HSE06 on r²SCAN geometries predicts that an O atom (bonded to 2 In, 1 Ga and 1 Zn; 2.79 Å from the defect) at an O vacancy holding one H (charge +1; as H on metal; the missing O was bonded to 2 In, 1 Ga and 1 Zn; nearest metals Ga at 2.0 Å, In at 2.0 Å, In at 2.5 Å, Zn at 2.8 Å and Zn at 3.5 Å) in low-density amorphous InGaZnO4 (4.75 g/cm³) (remark: such values missed their lab check; a learned potential made the glass; the sign means little, as η is near 1) has an oxygen-17 quadrupolar coupling C_Q of 3.66 MHz.